Simulation summary

Calculations on the Mg(Si)-Mg(Si) associate in 4H-silicon carbide (4H polytype, charge +1, spin 5/2, on the hexagonal site of Si and the quasi-cubic site of Si, about Cs symmetry, nucleus: Si with 4 C at 1.84 to 1.88 Å, 3.89 Å from the atom with the most spin, mean of 2 alike) with PBEsol on HSE06 geometries (remark: not a gapped ground state in this method) yield an atomic spin population (Voronoi partitioning) of 0.016 electrons.

Calculations on Cr(Ga) in gallium arsenide (charge 0, spin 3/2, about C3v symmetry, nucleus: As with 4 Ga at 2.45 to 2.46 Å, 6.18 Å from the atom with the most spin, mean of 6 alike) with HSE06 yield an atomic spin population (Voronoi partitioning) of -0.017 electrons and a Np↑ − Np↓ in the atom's PAW sphere of -0.010 electrons.

With r²SCAN+rVV10, we obtain for the band of the bend of OH bonded to Hf and Si (one mode per cell) at the reacting site after the step Si-O-H* + HfCl4 → Si-O-HfCl3* + HCl (earlier: SiCl4 binds at O-H and loses Cl as HCl, then H2O replaces the grafted group's Cl with OH, releasing HCl (three times)) on low-cristobalite SiO2(101) (single-silanol coverage: 4.9 nm⁻²) (cell area 1.6 nm²) (remark: not checked against measurements; the product may have lower forms) an infrared band strength per cell for out-of-plane polarisation of 180 km/mol.

Calculations on an O dangling bond (backed by one Si) with F in place of the O near the interface of SiO2 on Si(001) (model 2) (3.8 Å deep in a-SiO2, measured from interface 2) with HISS (remark: one site in one model; its depth differs with its charge; not checked against measurements) yield a passivation reaction energy (negative = exothermic) with F2 and O2 molecules as reservoirs, EF at mid-gap of Si of -3.11 eV.